DFT results

compound  case  theory  d_min(Si–Co), adsorbate Si to surface Co [angstrom]  length of the longest Si-H bond within the adsorbed species [angstrom]  internal Si-I bond length of the adsorbate [angstrom]
SiH2I adsorbed on Co/Si-terminated CoSi(100) precovered with 4.3 PF3 per nm²  1.17 nm² cell  rev-vdW-DF2  2.27  1.51  2.49